Relaxed structures from a DFT study of an adlayer of atomic B on Rh(100)

They can include metastable forms and reference structures, such as a clean host or a free molecule. Learned potentials proposed many of the starting structures, and made any amorphous part.

A slab (B16Rh80), relaxed in rev-vdW-DF2 with the first 48 atoms held:
96
Lattice="10.7803 0 0 0 10.7803 0 0 0 22.5" pbc="T T F"
Rh 0 0 6
Rh 2.695 0 6
Rh 5.39 0 6
Rh 8.085 0 6
Rh 0 2.695 6
Rh 2.695 2.695 6
Rh 5.39 2.695 6
Rh 8.085 2.695 6
Rh 0 5.39 6
Rh 2.695 5.39 6
Rh 5.39 5.39 6
Rh 8.085 5.39 6
Rh 0 8.085 6
Rh 2.695 8.085 6
Rh 5.39 8.085 6
Rh 8.085 8.085 6
Rh 1.347 1.347 7.906
Rh 4.043 1.347 7.906
Rh 6.738 1.347 7.906
Rh 9.433 1.347 7.906
Rh 1.347 4.043 7.906
Rh 4.043 4.043 7.906
Rh 6.738 4.043 7.906
Rh 9.433 4.043 7.906
Rh 1.347 6.738 7.906
Rh 4.043 6.738 7.906
Rh 6.738 6.738 7.906
Rh 9.433 6.738 7.906
Rh 1.347 9.433 7.906
Rh 4.043 9.433 7.906
Rh 6.738 9.433 7.906
Rh 9.433 9.433 7.906
Rh 0 0 9.811
Rh 2.695 0 9.811
Rh 5.39 0 9.811
Rh 8.085 0 9.811
Rh 0 2.695 9.811
Rh 2.695 2.695 9.811
Rh 5.39 2.695 9.811
Rh 8.085 2.695 9.811
Rh 0 5.39 9.811
Rh 2.695 5.39 9.811
Rh 5.39 5.39 9.811
Rh 8.085 5.39 9.811
Rh 0 8.085 9.811
Rh 2.695 8.085 9.811
Rh 5.39 8.085 9.811
Rh 8.085 8.085 9.811
Rh 1.325 1.322 11.648
Rh 4.03 1.349 11.663
Rh 9.412 1.343 11.673
Rh 6.723 4.018 11.728
Rh 9.429 4.011 11.718
Rh 4.042 6.737 11.721
Rh 1.342 6.812 11.716
Rh 3.982 9.461 11.713
Rh 9.581 9.504 11.741
Rh 6.736 1.363 11.784
Rh 1.354 4.056 11.761
Rh 4.035 4.058 11.766
Rh 6.66 6.682 11.824
Rh 9.522 6.67 11.797
Rh 6.671 9.516 11.816
B 8.113 8.108 11.904
B 8.069 5.365 12.635
Rh 1.3 9.556 12.561
B 2.766 8.063 12.742
B 1.391 0.801 13.622
Rh 2.665 2.514 13.737
Rh 5.291 2.689 13.685
B 1.36 7.221 13.727
B 9.964 9.478 13.742
Rh 8.266 0.026 13.798
Rh 5.318 0.059 13.822
Rh 10.691 2.574 13.773
B 9.264 4.135 13.785
Rh 5.407 5.359 13.8
Rh 2.733 5.532 13.8
Rh 5.333 8.052 13.843
B 3.744 9.479 13.768
Rh 7.928 2.655 13.937
B 1.374 4.042 14.02
Rh 10.745 5.572 14.005
Rh 8.283 8.061 13.993
B 6.781 9.461 14.224
Rh 7.99 5.393 14.684
B 6.463 3.914 14.761
Rh 2.774 0.043 14.94
B 4.181 1.538 14.852
B 9.262 1.464 14.896
B 4.253 6.559 14.883
Rh 2.815 8.053 14.949
Rh 0.015 0.101 14.951
Rh 0.076 8.142 15.007
B 9.421 6.753 15.201
B 1.413 9.521 15.795

A slab (B19Rh80), relaxed in rev-vdW-DF2 with the first 48 atoms held:
99
Lattice="10.7803 0 0 0 10.7803 0 0 0 22.5" pbc="T T F"
Rh 0 0 6
Rh 2.695 0 6
Rh 5.39 0 6
Rh 8.085 0 6
Rh 0 2.695 6
Rh 2.695 2.695 6
Rh 5.39 2.695 6
Rh 8.085 2.695 6
Rh 0 5.39 6
Rh 2.695 5.39 6
Rh 5.39 5.39 6
Rh 8.085 5.39 6
Rh 0 8.085 6
Rh 2.695 8.085 6
Rh 5.39 8.085 6
Rh 8.085 8.085 6
Rh 1.347 1.347 7.906
Rh 4.043 1.347 7.906
Rh 6.738 1.347 7.906
Rh 9.433 1.347 7.906
Rh 1.347 4.043 7.906
Rh 4.043 4.043 7.906
Rh 6.738 4.043 7.906
Rh 9.433 4.043 7.906
Rh 1.347 6.738 7.906
Rh 4.043 6.738 7.906
Rh 6.738 6.738 7.906
Rh 9.433 6.738 7.906
Rh 1.347 9.433 7.906
Rh 4.043 9.433 7.906
Rh 6.738 9.433 7.906
Rh 9.433 9.433 7.906
Rh 0 0 9.811
Rh 2.695 0 9.811
Rh 5.39 0 9.811
Rh 8.085 0 9.811
Rh 0 2.695 9.811
Rh 2.695 2.695 9.811
Rh 5.39 2.695 9.811
Rh 8.085 2.695 9.811
Rh 0 5.39 9.811
Rh 2.695 5.39 9.811
Rh 5.39 5.39 9.811
Rh 8.085 5.39 9.811
Rh 0 8.085 9.811
Rh 2.695 8.085 9.811
Rh 5.39 8.085 9.811
Rh 8.085 8.085 9.811
Rh 1.339 1.355 11.74
Rh 6.747 9.438 11.745
Rh 4.046 1.35 11.782
Rh 6.741 1.358 11.798
Rh 9.441 1.355 11.759
Rh 1.32 3.995 11.794
Rh 4.081 3.998 11.793
Rh 6.739 4.038 11.791
Rh 9.428 4.03 11.781
Rh 1.297 6.748 11.812
Rh 4.096 6.748 11.806
Rh 9.491 6.747 11.76
Rh 6.675 6.759 11.76
Rh 1.306 9.492 11.784
Rh 4.067 9.464 11.757
Rh 9.424 9.454 11.774
B 2.7 5.3 12.526
B 2.688 8.208 12.543
B 8.084 5.467 12.619
B 8.079 8.018 12.641
B 5.411 10.684 12.753
B 2.666 1.438 13.385
B 8.1 1.443 13.421
B 10.769 3.992 13.429
B 10.746 9.503 13.429
B 5.401 4.077 13.453
B 2.685 6.774 13.601
Rh 6.687 8.228 14.196
Rh 1.332 0.053 14.318
Rh 4.021 0.114 14.325
Rh 9.438 5.387 14.264
Rh 6.746 5.455 14.286
Rh 9.395 8.139 14.292
Rh 4.037 8.209 14.294
Rh 9.409 0.049 14.351
Rh 6.723 0.115 14.353
Rh 1.341 2.708 14.385
Rh 9.427 2.716 14.404
Rh 4.032 2.759 14.365
Rh 6.738 2.771 14.395
Rh 1.326 5.386 14.371
Rh 4.057 5.433 14.403
Rh 1.303 8.147 14.386
B 5.445 6.856 15.015
B 8.085 4.133 15.141
B 10.701 6.763 15.084
B 2.698 9.518 15.125
B 8.031 9.45 15.09
B 5.371 1.418 15.173
B 10.772 1.355 15.158
B 2.686 4.054 15.192

A slab (B19Rh80), relaxed in rev-vdW-DF2 with the first 48 atoms held:
99
Lattice="10.7803 0 0 0 10.7803 0 0 0 22.5" pbc="T T F"
Rh 0 0 6
Rh 2.695 0 6
Rh 5.39 0 6
Rh 8.085 0 6
Rh 0 2.695 6
Rh 2.695 2.695 6
Rh 5.39 2.695 6
Rh 8.085 2.695 6
Rh 0 5.39 6
Rh 2.695 5.39 6
Rh 5.39 5.39 6
Rh 8.085 5.39 6
Rh 0 8.085 6
Rh 2.695 8.085 6
Rh 5.39 8.085 6
Rh 8.085 8.085 6
Rh 1.347 1.347 7.906
Rh 4.043 1.347 7.906
Rh 6.738 1.347 7.906
Rh 9.433 1.347 7.906
Rh 1.347 4.043 7.906
Rh 4.043 4.043 7.906
Rh 6.738 4.043 7.906
Rh 9.433 4.043 7.906
Rh 1.347 6.738 7.906
Rh 4.043 6.738 7.906
Rh 6.738 6.738 7.906
Rh 9.433 6.738 7.906
Rh 1.347 9.433 7.906
Rh 4.043 9.433 7.906
Rh 6.738 9.433 7.906
Rh 9.433 9.433 7.906
Rh 0 0 9.811
Rh 2.695 0 9.811
Rh 5.39 0 9.811
Rh 8.085 0 9.811
Rh 0 2.695 9.811
Rh 2.695 2.695 9.811
Rh 5.39 2.695 9.811
Rh 8.085 2.695 9.811
Rh 0 5.39 9.811
Rh 2.695 5.39 9.811
Rh 5.39 5.39 9.811
Rh 8.085 5.39 9.811
Rh 0 8.085 9.811
Rh 2.695 8.085 9.811
Rh 5.39 8.085 9.811
Rh 8.085 8.085 9.811
Rh 1.357 1.336 11.719
Rh 6.743 1.331 11.733
Rh 4.043 1.364 11.722
Rh 9.435 1.35 11.732
Rh 4.081 9.481 11.74
Rh 6.716 9.469 11.722
Rh 1.346 4.004 11.778
Rh 4.113 3.975 11.783
Rh 6.732 4.003 11.794
Rh 9.504 3.978 11.791
Rh 1.301 6.72 11.828
Rh 6.719 6.744 11.806
Rh 4.123 6.76 11.803
Rh 9.47 6.789 11.818
Rh 9.412 9.43 11.775
Rh 1.285 9.502 11.816
B 2.708 5.335 12.51
B 8.095 5.346 12.509
B 2.729 8.152 12.483
B 7.926 8.14 12.748
B 4.074 0.033 13.369
B 1.388 2.656 13.382
B 6.753 2.65 13.407
B 4.308 5.327 13.447
B 9.504 10.769 13.386
B 9.695 5.397 13.46
B 1.231 8.086 13.514
Rh 5.498 9.392 14.099
Rh 0.043 1.331 14.275
Rh 2.732 1.338 14.316
Rh 5.424 1.307 14.309
Rh 8.123 1.327 14.292
Rh 2.761 4.015 14.314
Rh 8.145 4.028 14.296
Rh 2.789 6.712 14.303
Rh 5.522 6.714 14.33
Rh 8.2 6.73 14.334
Rh 2.779 9.419 14.321
Rh 8.18 9.417 14.345
Rh 0.085 4.008 14.4
Rh 0.048 9.447 14.439
Rh 5.474 3.988 14.458
Rh 0.09 6.723 14.557
B 4.206 8.095 15.016
B 6.756 10.714 15.017
B 1.401 0.021 15.119
B 4.08 2.637 15.146
B 9.486 2.649 15.078
B 1.465 5.34 15.201
B 6.841 5.39 15.161
B 9.469 8.098 15.249

A slab (B19Rh80), relaxed in rev-vdW-DF2 with the first 48 atoms held:
99
Lattice="10.7803 0 0 0 10.7803 0 0 0 22.5" pbc="T T F"
Rh 0 0 6
Rh 2.695 0 6
Rh 5.39 0 6
Rh 8.085 0 6
Rh 0 2.695 6
Rh 2.695 2.695 6
Rh 5.39 2.695 6
Rh 8.085 2.695 6
Rh 0 5.39 6
Rh 2.695 5.39 6
Rh 5.39 5.39 6
Rh 8.085 5.39 6
Rh 0 8.085 6
Rh 2.695 8.085 6
Rh 5.39 8.085 6
Rh 8.085 8.085 6
Rh 1.347 1.347 7.906
Rh 4.043 1.347 7.906
Rh 6.738 1.347 7.906
Rh 9.433 1.347 7.906
Rh 1.347 4.043 7.906
Rh 4.043 4.043 7.906
Rh 6.738 4.043 7.906
Rh 9.433 4.043 7.906
Rh 1.347 6.738 7.906
Rh 4.043 6.738 7.906
Rh 6.738 6.738 7.906
Rh 9.433 6.738 7.906
Rh 1.347 9.433 7.906
Rh 4.043 9.433 7.906
Rh 6.738 9.433 7.906
Rh 9.433 9.433 7.906
Rh 0 0 9.811
Rh 2.695 0 9.811
Rh 5.39 0 9.811
Rh 8.085 0 9.811
Rh 0 2.695 9.811
Rh 2.695 2.695 9.811
Rh 5.39 2.695 9.811
Rh 8.085 2.695 9.811
Rh 0 5.39 9.811
Rh 2.695 5.39 9.811
Rh 5.39 5.39 9.811
Rh 8.085 5.39 9.811
Rh 0 8.085 9.811
Rh 2.695 8.085 9.811
Rh 5.39 8.085 9.811
Rh 8.085 8.085 9.811
Rh 9.465 1.349 11.75
Rh 4.048 1.357 11.736
Rh 1.356 4.033 11.74
Rh 4.057 4.029 11.701
Rh 9.431 4.056 11.657
Rh 6.75 9.437 11.69
Rh 9.434 9.429 11.673
Rh 1.34 9.457 11.739
Rh 4.097 9.471 11.718
Rh 6.75 1.325 11.761
Rh 1.391 1.354 11.79
Rh 6.74 4.052 11.767
Rh 1.327 6.712 11.807
Rh 6.766 6.75 11.795
Rh 4.142 6.708 11.959
Rh 9.46 6.746 11.996
B 2.689 8.117 12.491
B 5.414 2.664 12.694
B 2.671 5.317 12.707
B 8.028 5.37 12.807
B 8.029 8.147 12.798
B 9.589 4.397 13.619
B 9.693 9.041 13.618
B 4.575 9.751 13.632
B 4.324 4.13 13.71
B 6.396 1.289 13.783
Rh 0.091 2.789 13.789
B 1.808 6.815 13.821
Rh 0.123 10.713 13.805
Rh 2.837 0.09 13.901
Rh 8.021 2.805 13.934
Rh 8.019 10.663 13.892
B 9.457 1.341 14.041
Rh 2.786 2.777 14.002
Rh 5.905 8.222 14.001
Rh 5.855 5.427 14.059
Rh 0.351 5.439 14.509
Rh 3.154 8.249 14.527
Rh 0.406 8.123 14.664
Rh 5.418 2.783 14.848
Rh 3.081 5.43 14.761
B 4.675 6.855 14.833
Rh 8.424 5.412 14.892
Rh 8.451 8.085 14.88
Rh 5.462 0.015 15.046
B 1.457 3.841 15.011
B 1.585 9.742 14.97
B 3.787 1.398 15.084
B 6.968 4.087 15.244
B 7.008 9.439 15.277
B 9.95 6.74 15.56

A slab (B19Rh80), relaxed in rev-vdW-DF2 with the first 48 atoms held:
99
Lattice="10.7803 0 0 0 10.7803 0 0 0 22.5" pbc="T T F"
Rh 0 0 6
Rh 2.695 0 6
Rh 5.39 0 6
Rh 8.085 0 6
Rh 0 2.695 6
Rh 2.695 2.695 6
Rh 5.39 2.695 6
Rh 8.085 2.695 6
Rh 0 5.39 6
Rh 2.695 5.39 6
Rh 5.39 5.39 6
Rh 8.085 5.39 6
Rh 0 8.085 6
Rh 2.695 8.085 6
Rh 5.39 8.085 6
Rh 8.085 8.085 6
Rh 1.347 1.347 7.906
Rh 4.043 1.347 7.906
Rh 6.738 1.347 7.906
Rh 9.433 1.347 7.906
Rh 1.347 4.043 7.906
Rh 4.043 4.043 7.906
Rh 6.738 4.043 7.906
Rh 9.433 4.043 7.906
Rh 1.347 6.738 7.906
Rh 4.043 6.738 7.906
Rh 6.738 6.738 7.906
Rh 9.433 6.738 7.906
Rh 1.347 9.433 7.906
Rh 4.043 9.433 7.906
Rh 6.738 9.433 7.906
Rh 9.433 9.433 7.906
Rh 0 0 9.811
Rh 2.695 0 9.811
Rh 5.39 0 9.811
Rh 8.085 0 9.811
Rh 0 2.695 9.811
Rh 2.695 2.695 9.811
Rh 5.39 2.695 9.811
Rh 8.085 2.695 9.811
Rh 0 5.39 9.811
Rh 2.695 5.39 9.811
Rh 5.39 5.39 9.811
Rh 8.085 5.39 9.811
Rh 0 8.085 9.811
Rh 2.695 8.085 9.811
Rh 5.39 8.085 9.811
Rh 8.085 8.085 9.811
Rh 1.351 1.315 11.642
Rh 9.437 1.345 11.651
Rh 4.075 1.354 11.708
Rh 4.012 3.988 11.712
Rh 9.482 3.951 11.717
Rh 6.76 9.498 11.696
Rh 6.779 1.362 11.808
Rh 6.667 4.004 11.817
Rh 1.298 6.612 11.805
Rh 6.689 6.865 11.815
Rh 1.316 9.491 11.833
Rh 4.137 9.513 11.796
Rh 9.426 9.496 11.771
Rh 4.121 6.638 11.923
Rh 9.495 6.854 11.85
B 8.085 5.418 11.984
Rh 1.286 3.887 12.104
B 2.718 8.07 12.098
B 8.044 8.19 12.749
B 5.42 0.031 12.812
B 2.663 5.254 12.786
B 1.317 2.011 13.525
B 10.205 3.878 13.581
B 4.213 4.41 13.686
Rh 2.788 0.398 13.824
B 6.888 0.959 13.825
B 1.794 6.793 13.802
B 9.152 9.489 13.806
Rh 10.677 0.227 13.897
Rh 5.707 8.358 13.912
Rh 8.387 2.483 13.972
Rh 5.534 2.729 13.996
Rh 8.566 5.26 14.017
Rh 0.12 8.13 14.021
Rh 5.782 5.603 14.056
Rh 2.991 8.392 14.173
B 1.42 9.725 14.292
Rh 2.852 3.034 14.497
B 7.042 3.999 14.49
Rh 0.44 5.424 14.567
Rh 8.214 7.954 14.786
Rh 5.369 0.056 14.862
Rh 3.108 5.674 14.912
B 4.582 7.106 14.912
B 4.023 1.552 15.043
Rh 0.209 2.76 15.042
Rh 8.147 10.722 15.049
B 9.751 6.65 15.063
B 9.555 1.365 15.265
B 6.667 9.238 15.387
B 1.674 4.222 15.658

A slab (B23Rh80), relaxed in rev-vdW-DF2 with the first 48 atoms held:
103
Lattice="10.7803 0 0 0 10.7803 0 0 0 22.5" pbc="T T F"
Rh 0 0 6
Rh 2.695 0 6
Rh 5.39 0 6
Rh 8.085 0 6
Rh 0 2.695 6
Rh 2.695 2.695 6
Rh 5.39 2.695 6
Rh 8.085 2.695 6
Rh 0 5.39 6
Rh 2.695 5.39 6
Rh 5.39 5.39 6
Rh 8.085 5.39 6
Rh 0 8.085 6
Rh 2.695 8.085 6
Rh 5.39 8.085 6
Rh 8.085 8.085 6
Rh 1.347 1.347 7.906
Rh 4.043 1.347 7.906
Rh 6.738 1.347 7.906
Rh 9.433 1.347 7.906
Rh 1.347 4.043 7.906
Rh 4.043 4.043 7.906
Rh 6.738 4.043 7.906
Rh 9.433 4.043 7.906
Rh 1.347 6.738 7.906
Rh 4.043 6.738 7.906
Rh 6.738 6.738 7.906
Rh 9.433 6.738 7.906
Rh 1.347 9.433 7.906
Rh 4.043 9.433 7.906
Rh 6.738 9.433 7.906
Rh 9.433 9.433 7.906
Rh 0 0 9.811
Rh 2.695 0 9.811
Rh 5.39 0 9.811
Rh 8.085 0 9.811
Rh 0 2.695 9.811
Rh 2.695 2.695 9.811
Rh 5.39 2.695 9.811
Rh 8.085 2.695 9.811
Rh 0 5.39 9.811
Rh 2.695 5.39 9.811
Rh 5.39 5.39 9.811
Rh 8.085 5.39 9.811
Rh 0 8.085 9.811
Rh 2.695 8.085 9.811
Rh 5.39 8.085 9.811
Rh 8.085 8.085 9.811
Rh 1.328 1.342 11.746
Rh 9.424 1.339 11.746
Rh 3.982 1.318 11.788
Rh 6.764 1.346 11.82
Rh 4.029 4.043 11.773
Rh 9.409 3.967 11.825
Rh 6.704 4.054 11.809
Rh 9.455 6.747 11.815
Rh 6.729 6.75 11.818
Rh 1.314 9.459 11.799
Rh 4.045 9.498 11.839
Rh 6.743 9.516 11.83
Rh 9.484 9.491 11.82
Rh 1.357 3.969 11.877
Rh 1.339 6.709 11.854
Rh 4.06 6.736 11.87
B 5.394 2.649 12.619
B 2.602 8.154 12.624
B 8.077 8.187 12.624
B 8.125 5.336 12.672
B 10.689 5.322 12.677
B 5.479 8.149 12.703
B 2.799 5.314 12.756
B 1.259 0.017 13.425
B 6.762 0.057 13.529
B 9.273 2.601 13.471
B 3.805 2.695 13.499
B 9.629 8.146 13.546
B 6.536 5.403 13.568
B 1.321 5.367 13.743
B 4.046 8.061 13.718
Rh 10.695 1.339 14.343
Rh 2.597 1.323 14.418
Rh 5.324 1.347 14.383
Rh 8.002 4.046 14.448
Rh 10.668 3.993 14.436
Rh 8.083 6.756 14.377
Rh 2.65 9.436 14.427
Rh 8.094 9.452 14.436
Rh 5.295 4.039 14.464
Rh 0.012 9.462 14.535
Rh 5.405 9.472 14.492
Rh 8.019 1.356 14.553
Rh 2.631 4.018 14.627
Rh 2.694 6.723 14.606
Rh 10.765 6.738 14.588
Rh 5.39 6.738 14.65
B 3.968 0.036 15.22
B 1.228 2.604 15.239
B 9.434 0.031 15.264
B 6.622 2.694 15.259
B 9.362 5.364 15.274
B 6.777 8.129 15.298
B 4.025 5.352 15.438
B 1.33 8.135 15.37

A slab (B23Rh80), relaxed in rev-vdW-DF2 with the first 48 atoms held:
103
Lattice="10.7803 0 0 0 10.7803 0 0 0 22.5" pbc="T T F"
Rh 0 0 6
Rh 2.695 0 6
Rh 5.39 0 6
Rh 8.085 0 6
Rh 0 2.695 6
Rh 2.695 2.695 6
Rh 5.39 2.695 6
Rh 8.085 2.695 6
Rh 0 5.39 6
Rh 2.695 5.39 6
Rh 5.39 5.39 6
Rh 8.085 5.39 6
Rh 0 8.085 6
Rh 2.695 8.085 6
Rh 5.39 8.085 6
Rh 8.085 8.085 6
Rh 1.347 1.347 7.906
Rh 4.043 1.347 7.906
Rh 6.738 1.347 7.906
Rh 9.433 1.347 7.906
Rh 1.347 4.043 7.906
Rh 4.043 4.043 7.906
Rh 6.738 4.043 7.906
Rh 9.433 4.043 7.906
Rh 1.347 6.738 7.906
Rh 4.043 6.738 7.906
Rh 6.738 6.738 7.906
Rh 9.433 6.738 7.906
Rh 1.347 9.433 7.906
Rh 4.043 9.433 7.906
Rh 6.738 9.433 7.906
Rh 9.433 9.433 7.906
Rh 0 0 9.811
Rh 2.695 0 9.811
Rh 5.39 0 9.811
Rh 8.085 0 9.811
Rh 0 2.695 9.811
Rh 2.695 2.695 9.811
Rh 5.39 2.695 9.811
Rh 8.085 2.695 9.811
Rh 0 5.39 9.811
Rh 2.695 5.39 9.811
Rh 5.39 5.39 9.811
Rh 8.085 5.39 9.811
Rh 0 8.085 9.811
Rh 2.695 8.085 9.811
Rh 5.39 8.085 9.811
Rh 8.085 8.085 9.811
Rh 1.349 1.35 11.753
Rh 3.984 1.308 11.815
Rh 6.793 1.307 11.815
Rh 9.428 1.349 11.752
Rh 1.347 3.985 11.842
Rh 4.045 4.028 11.818
Rh 6.736 4.027 11.818
Rh 9.433 3.984 11.843
Rh 1.325 6.741 11.83
Rh 4.052 6.724 11.832
Rh 6.728 6.724 11.833
Rh 9.454 6.741 11.829
Rh 1.304 9.478 11.801
Rh 4.048 9.489 11.824
Rh 6.733 9.488 11.823
Rh 9.478 9.478 11.802
B 5.389 2.655 12.613
B 2.64 8.105 12.634
B 8.141 8.106 12.635
B -0.001 5.287 12.699
B 2.717 5.413 12.709
B 8.064 5.413 12.71
B 5.39 8.168 12.664
B 10.777 1.473 13.396
B 5.39 1.083 13.497
B 2.687 9.641 13.512
B 8.093 9.643 13.512
B 2.692 3.885 13.58
B 8.089 3.886 13.581
B 5.389 6.55 13.614
B 10.779 6.904 13.624
Rh 1.326 0.085 14.362
Rh 9.452 0.086 14.367
Rh 4.055 2.637 14.431
Rh 6.724 2.638 14.429
Rh 4.05 8.072 14.426
Rh 6.729 8.073 14.425
Rh 1.337 2.711 14.509
Rh 9.442 2.711 14.512
Rh 1.336 5.417 14.49
Rh 9.444 5.417 14.491
Rh 1.365 8.156 14.51
Rh 9.414 8.156 14.511
Rh 4.025 5.342 14.573
Rh 6.754 5.342 14.572
Rh 4.033 10.752 14.581
Rh 6.746 10.752 14.583
B 0 9.578 15.21
B 2.662 1.338 15.28
B 8.115 1.34 15.282
B 5.39 3.925 15.312
B 0 4.014 15.332
B 2.696 6.765 15.308
B 8.082 6.766 15.307
B 5.389 9.407 15.345

A slab (B24Rh80), relaxed in rev-vdW-DF2 with the first 48 atoms held:
104
Lattice="10.7803 0 0 0 10.7803 0 0 0 22.5" pbc="T T F"
Rh 0 0 6
Rh 2.695 0 6
Rh 5.39 0 6
Rh 8.085 0 6
Rh 0 2.695 6
Rh 2.695 2.695 6
Rh 5.39 2.695 6
Rh 8.085 2.695 6
Rh 0 5.39 6
Rh 2.695 5.39 6
Rh 5.39 5.39 6
Rh 8.085 5.39 6
Rh 0 8.085 6
Rh 2.695 8.085 6
Rh 5.39 8.085 6
Rh 8.085 8.085 6
Rh 1.347 1.347 7.906
Rh 4.043 1.347 7.906
Rh 6.738 1.347 7.906
Rh 9.433 1.347 7.906
Rh 1.347 4.043 7.906
Rh 4.043 4.043 7.906
Rh 6.738 4.043 7.906
Rh 9.433 4.043 7.906
Rh 1.347 6.738 7.906
Rh 4.043 6.738 7.906
Rh 6.738 6.738 7.906
Rh 9.433 6.738 7.906
Rh 1.347 9.433 7.906
Rh 4.043 9.433 7.906
Rh 6.738 9.433 7.906
Rh 9.433 9.433 7.906
Rh 0 0 9.811
Rh 2.695 0 9.811
Rh 5.39 0 9.811
Rh 8.085 0 9.811
Rh 0 2.695 9.811
Rh 2.695 2.695 9.811
Rh 5.39 2.695 9.811
Rh 8.085 2.695 9.811
Rh 0 5.39 9.811
Rh 2.695 5.39 9.811
Rh 5.39 5.39 9.811
Rh 8.085 5.39 9.811
Rh 0 8.085 9.811
Rh 2.695 8.085 9.811
Rh 5.39 8.085 9.811
Rh 8.085 8.085 9.811
Rh 1.356 1.345 11.763
Rh 3.996 1.312 11.82
Rh 6.797 1.306 11.821
Rh 9.434 1.347 11.757
Rh 4.059 4.001 11.804
Rh 6.736 4.029 11.822
Rh 9.422 3.989 11.844
Rh 1.293 6.743 11.796
Rh 4.082 6.725 11.803
Rh 6.73 6.73 11.846
Rh 9.445 6.739 11.841
Rh 1.272 9.508 11.823
Rh 4.068 9.507 11.843
Rh 6.737 9.48 11.83
Rh 9.461 9.473 11.8
Rh 1.315 3.959 11.852
B 5.406 2.655 12.637
B 2.697 5.303 12.617
B 2.639 8.194 12.553
B 10.769 5.278 12.725
B 8.059 5.42 12.732
B 8.141 8.094 12.671
B 5.393 8.184 12.705
B 0.005 1.426 13.407
B 5.392 1.091 13.511
B 2.686 6.754 13.529
B 8.104 9.641 13.517
B 2.708 9.661 13.548
B 2.677 3.828 13.581
B 8.083 3.881 13.578
B 5.398 6.597 13.654
B 0.004 6.865 13.665
Rh 1.328 0.059 14.413
Rh 9.459 0.066 14.394
Rh 4.061 2.641 14.46
Rh 6.726 2.648 14.453
Rh 1.325 2.683 14.531
Rh 9.437 2.691 14.497
Rh 9.442 5.392 14.522
Rh 6.74 8.093 14.471
Rh 9.431 8.142 14.531
Rh 4.025 5.333 14.595
Rh 1.33 5.373 14.613
Rh 6.746 5.351 14.579
Rh 4.072 8.098 14.589
Rh 1.373 8.151 14.586
Rh 4.054 10.76 14.615
Rh 6.761 10.764 14.584
B 2.668 1.333 15.299
B 8.123 1.339 15.294
B 8.088 6.761 15.325
B 10.758 9.585 15.283
B 5.407 3.913 15.352
B 10.744 3.95 15.388
B 2.704 6.747 15.439
B 5.441 9.469 15.432

A slab (B24Rh80), relaxed in rev-vdW-DF2 with the first 48 atoms held:
104
Lattice="10.7803 0 0 0 10.7803 0 0 0 22.5" pbc="T T F"
Rh 0 0 6
Rh 2.695 0 6
Rh 5.39 0 6
Rh 8.085 0 6
Rh 0 2.695 6
Rh 2.695 2.695 6
Rh 5.39 2.695 6
Rh 8.085 2.695 6
Rh 0 5.39 6
Rh 2.695 5.39 6
Rh 5.39 5.39 6
Rh 8.085 5.39 6
Rh 0 8.085 6
Rh 2.695 8.085 6
Rh 5.39 8.085 6
Rh 8.085 8.085 6
Rh 1.347 1.347 7.906
Rh 4.043 1.347 7.906
Rh 6.738 1.347 7.906
Rh 9.433 1.347 7.906
Rh 1.347 4.043 7.906
Rh 4.043 4.043 7.906
Rh 6.738 4.043 7.906
Rh 9.433 4.043 7.906
Rh 1.347 6.738 7.906
Rh 4.043 6.738 7.906
Rh 6.738 6.738 7.906
Rh 9.433 6.738 7.906
Rh 1.347 9.433 7.906
Rh 4.043 9.433 7.906
Rh 6.738 9.433 7.906
Rh 9.433 9.433 7.906
Rh 0 0 9.811
Rh 2.695 0 9.811
Rh 5.39 0 9.811
Rh 8.085 0 9.811
Rh 0 2.695 9.811
Rh 2.695 2.695 9.811
Rh 5.39 2.695 9.811
Rh 8.085 2.695 9.811
Rh 0 5.39 9.811
Rh 2.695 5.39 9.811
Rh 5.39 5.39 9.811
Rh 8.085 5.39 9.811
Rh 0 8.085 9.811
Rh 2.695 8.085 9.811
Rh 5.39 8.085 9.811
Rh 8.085 8.085 9.811
Rh 3.983 1.315 11.798
Rh 6.77 1.333 11.831
Rh 9.432 1.343 11.756
Rh 1.33 1.361 11.764
Rh 4.033 4.036 11.78
Rh 6.705 4.046 11.809
Rh 9.405 3.968 11.832
Rh 6.725 6.733 11.826
Rh 9.432 6.746 11.844
Rh 1.345 9.51 11.824
Rh 4.051 9.494 11.836
Rh 6.727 9.504 11.815
Rh 1.36 3.989 11.887
Rh 1.346 6.712 11.853
Rh 4.055 6.731 11.875
Rh 9.424 9.49 11.878
B 5.403 2.642 12.623
B 8.114 5.326 12.704
B 10.682 5.287 12.698
B 5.482 8.132 12.72
B 0.095 8.169 12.716
B 2.628 8.157 12.652
B 7.972 8.179 12.71
B 2.822 5.296 12.791
B 6.787 0.018 13.535
B 1.313 0.085 13.477
B 9.349 2.594 13.486
B 3.826 2.689 13.519
B 6.532 5.394 13.587
B 4.046 8.059 13.729
B 9.419 8.14 13.739
B 1.328 5.338 13.763
Rh 5.354 1.328 14.38
Rh 10.731 1.342 14.434
Rh 8.024 4.022 14.433
Rh 2.638 1.338 14.49
Rh 8.048 1.345 14.523
Rh 5.31 4.02 14.486
Rh 10.689 3.998 14.502
Rh 8.044 6.723 14.496
Rh 0.017 9.471 14.533
Rh 2.666 9.452 14.453
Rh 5.402 9.459 14.505
Rh 2.681 6.722 14.618
Rh 10.754 6.735 14.594
Rh 8.065 9.451 14.598
Rh 2.652 4.019 14.655
Rh 5.365 6.722 14.662
B 6.652 2.668 15.248
B 4.005 0.031 15.263
B 9.425 0.063 15.332
B 1.259 2.616 15.316
B 9.347 5.326 15.327
B 1.342 8.144 15.37
B 6.708 8.106 15.387
B 4.029 5.345 15.462
